DFT results

crystal & case & method & remark & Si 2p3/2 BE (vs. E$_{vac}$ of the adsorbate-free surface, one-point calibration to experiment) [eV] & XPS chemical shift of Si 2p3/2 from the substrate component [eV] \\
\hline
(2×1)-reconstructed Si(100) surface with each dimer atom capped by one Cl & surface Si atom (bonded to 3 Si, and to C of the adsorbate; 1.8 Å below the adsorbate-free surface's top heavy atom) beside intact adsorbed 1,3-dimethylimidazol-2-ylidene, surface concentration Γ = 0.85 nm⁻² & PBEsol ΔSCF on r²SCAN+rVV10 geometries & a bond of the surface opens & 105.62 & 0.61 \\